formula & case & method & remark & result \\
\hline
pristine monoclinic HfO$_{2}$($\bar{1}$11) & O atom (in C12H10Co2O6; bonded to C, and to Hf of the surface; O-C 1.25 Å, O-surface Hf 2.14 Å) of reacted dicobalt hexacarbonyl tert-butylacetylene (rearranged), coverage 0.76 per nm² & r²SCAN ΔSCF on r²SCAN+rVV10 geometries & its lab check passed, but had no case like this; other products may be lower; less sure, as electrons probably drifted into a level that the hole pulls down & O 1s core ionization energy (relative to the vacuum level of the surface with no adsorbate, calibrated using one experimental peak) 537.15 eV; XPS chemical shift of O 1s from the substrate component 1.67 eV; final-state contribution to the O 1s core-level shift relative to the substrate peak 0.31 eV \\
α-cristobalite SiO2(101) with 4.9 single silanols per nm² & surface O atom (bonded to H and Si, and to Ta of the adsorbate; donating an H bond to O; level with the adsorbate-free surface's top heavy atom) beside intact adsorbed Ta(OMe)5, coverage 0.61 per nm² & PBEsol ΔSCF on r²SCAN+rVV10 geometries & its lab check passed, but had no case like this & O 1s core ionization energy (relative to the vacuum level of the surface with no adsorbate, calibrated using one experimental peak) 538.87 eV; XPS chemical shift of O 1s from the substrate component 0.93 eV \\
bare wurtzite ZnO(10$\bar{1}$0) surface & O atom (in CH3O; bonded to C, and to 2 Zn of the surface) of the adsorbed product of the step MeOH → OMe* + H* (MeOH dissociates at a bond to H), coverage 0.75 per nm² & HSE06 ΔSCF on r²SCAN+rVV10 geometries & the product may have lower forms & O 1s core ionization energy (relative to the vacuum level of the surface with no adsorbate, calibrated using one experimental peak) 535.97 eV; XPS chemical shift of O 1s from the substrate component 0.60 eV \\
bare amorphous Al2O3 & O atom (bonded to H and C, and to Al of the surface) of intact adsorbed acetylacetone (enol), coverage 0.90 per nm² & HSE06 ΔSCF on r²SCAN+rVV10 geometries & one small patch, and a learned potential made the glass; at best metastable, as a reacted form is lower & O 1s core ionization energy (relative to the vacuum level of the surface with no adsorbate, calibrated using one experimental peak) 539.32 eV; XPS chemical shift of O 1s from the substrate component 2.49 eV \\
hydroxylated monoclinic ZrO$_{2}$($\bar{1}$11) surface (4.5 bridging OH/nm²) & surface O atom (bonded to 2 Zr, and to Zr of the adsorbate; 0.3 Å below the adsorbate-free surface's top heavy atom) beside the adsorbed product of the step O-H* + O-Zr(C5H5)(NMe2)2* → (O)2Zr(C5H5)(NMe2)* + HNMe2 (earlier: ZrCp(NMe2)3 binds at O-H and loses NMe2 as HNMe2), coverage 0.75 per nm² & HSE06 ΔSCF on r²SCAN+rVV10 geometries & its lab check passed, but had no case like this; the product may have lower forms & O 1s core ionization energy (relative to the vacuum level of the surface with no adsorbate, calibrated using one experimental peak) 534.48 eV; XPS chemical shift of O 1s from the substrate component -0.15 eV \\
adsorbate-free β-Ga$_{2}$O$_{3}$(010) & surface O atom (bonded to 4 Ga; 1.6 Å below the adsorbate-free surface's top heavy atom) beside reacted H2S (split into SH (on Ga) and H (on O)), coverage 0.73 per nm² & PBEsol ΔSCF on r²SCAN+rVV10 geometries & its lab check passed, but had no case like this; the surface is metastable, as it has a lower form; other products may be lower & O 1s core ionization energy (relative to the vacuum level of the surface with no adsorbate, calibrated using one experimental peak) 536.90 eV; XPS chemical shift of O 1s from the substrate component 0.48 eV \\
Ge(100)-(2×1) with one OH and one H coadsorbed on each dimer in a non-alternating arrangement along the row & surface O atom (bonded to Ge, and to Sn of the adsorbate; level with the adsorbate-free surface's top heavy atom) beside the adsorbed product of the step O-H* + Sn(NMe2)4 → O-Sn(NMe2)3* + HNMe2, coverage 0.78 per nm² & HSE06 ΔSCF on r²SCAN+rVV10 geometries & its lab check passed, but had no case like this; the product may have lower forms & O 1s core ionization energy (relative to the vacuum level of the surface with no adsorbate, calibrated using one experimental peak) 534.90 eV \\
bare Mo(110) & O atom (bonded to C and Hf, and to Mo of the surface; one of 3 alike) of intact adsorbed Hf(OtBu)4, coverage 0.65 per nm² & r²SCAN ΔSCF on r²SCAN+rVV10 geometries & its lab check passed, but had no case like this & O 1s binding energy (referenced to the Fermi level, calibrated to one measured line) 531.28 eV \\
hydroxylated anatase TiO$_{2}$(001) surface (4.7 terminal OH/nm²) & O atom (in C6H15O3Ti; bonded to C and Ti, and to Ti of the surface) of the adsorbed product of the step O-H* + Ti(OEt)4 → O-Ti(OEt)3* + EtOH, coverage 0.78 per nm² & r²SCAN ΔSCF on r²SCAN+rVV10 geometries & its lab check passed, but had no case like this; the real surface's full reconstruction is left out; the product may have lower forms & O 1s core ionization energy (relative to the vacuum level of the surface with no adsorbate, calibrated using one experimental peak) 537.00 eV; XPS chemical shift of O 1s from the substrate component 1.34 eV; O 1s XPS shift due to initial-state effects, measured from the substrate's own peak 0.49 eV; final-state contribution to the O 1s core-level shift relative to the substrate peak 0.85 eV \\
amorphous Ta$_{2}$O$_{5}$ surface with OH at an areal density of 4.7 nm⁻² & surface O atom (bonded to Ta, and to Al of the adsorbate; 1.2 Å below the adsorbate-free surface's top heavy atom) beside the adsorbed product of the step O-H* + AlEt3 → O-AlEt2* + C2H6, coverage 0.79 per nm² & r²SCAN ΔSCF on r²SCAN+rVV10 geometries & its lab check passed, but had no case like this; one small patch, and a learned potential made the glass; the surface is metastable, as it has a lower form; the product may have lower forms & O 1s core ionization energy (relative to the vacuum level of the surface with no adsorbate, calibrated using one experimental peak) 534.63 eV; XPS chemical shift of O 1s from the substrate component -0.60 eV; O 1s XPS shift due to initial-state effects, measured from the substrate's own peak -0.86 eV; final-state contribution to the O 1s core-level shift relative to the substrate peak 0.26 eV \\
(0001) face of beta-Si$_{3}$N$_{4}$ bearing 6.0 NH$_{2}$ and 6.0 NH species per square nanometre & O atom (in C6H14O3V; bonded to C and V; accepting an H bond from N; one of 2 alike) of the adsorbed product of the step N-H* + VO(OiPr)3 → N-VO(OiPr)2* + iPrOH, coverage 0.67 per nm² & HSE06 ΔSCF on r²SCAN+rVV10 geometries & its lab check passed, but had no case like this; the product may have lower forms & O 1s core ionization energy (relative to the vacuum level of the surface with no adsorbate, calibrated using one experimental peak) 535.55 eV \\
pristine Cu(111) & O atom (bonded to N, and to Cu of the surface) of intact adsorbed Co(CO)3(NO), coverage 1.14 per nm² & RPBE ΔSCF on r²SCAN+rVV10 geometries & its lab check passed, but had no case like this & O 1s binding energy (referenced to the Fermi level, calibrated to one measured line) 530.38 eV \\
bare MgO(100) surface & O atom (bonded to H and C, and to Mg of the surface; donating an H bond to O) of intact adsorbed hexafluoroacetylacetone (enol), coverage 0.71 per nm² & PBEsol ΔSCF on r²SCAN+rVV10 geometries & its lab check passed, but had no case like this; at best metastable, as a reacted form is lower; a bond of the surface opens & O 1s core ionization energy (relative to the vacuum level of the surface with no adsorbate, calibrated using one experimental peak) 536.95 eV; XPS chemical shift of O 1s from the substrate component 2.91 eV \\
a-HfO$_{2}$ between two Ti$_{3}$AlC(001) contacts & added O atom (bonded to 6 Ti at 2.06 to 2.15 Å; 2.0 Å into the electrode from the electrode's outer plane) at O on C's site (2.0 Å into the electrode from the electrode's outer plane) in a stack & PBEsol ΔSCF on r²SCAN geometries & atoms' shifts narrowly missed their lab check; one small model of the interface; the stack's own moments are left out & O 1s BE (vs. E$_{F}$, calibrated to one measured line) 532.44 eV \\
OH/H$_{2}$O-terminated AlN(0001) (3:1, one adsorbate on each top Al atom) & surface O atom (bonded to H and Al, and to Hf of the adsorbate; donating an H bond to O; 0.1 Å above the adsorbate-free surface's top heavy atom) beside intact adsorbed Hf(NMe2)4, coverage 1.00 per nm² & PBEsol ΔSCF on r²SCAN+rVV10 geometries & its lab check passed, but had no case like this; the slab has an unscreened polarization field; the surface is metastable, as it has a lower form; the slab's own field lowers the top's lines by roughly 0.55 eV against the substrate's; at best metastable, as a reacted form is lower & O 1s core ionization energy (relative to the vacuum level of the surface with no adsorbate, calibrated using one experimental peak) 536.06 eV \\
(2×2)-O_hcp/Ru(0001) at θ_O = 0.25 & surface O atom (bonded to 3 Ru, and to Ga of the adsorbate; 0.1 Å above the adsorbate-free surface's top heavy atom) beside intact adsorbed GaCl3, coverage 0.99 per nm² & PBEsol ΔSCF on r²SCAN+rVV10 geometries & its lab check passed, but had no case like this; at best metastable, as a reacted form is lower & O 1s binding energy (referenced to the Fermi level, calibrated to one measured line) 531.06 eV \\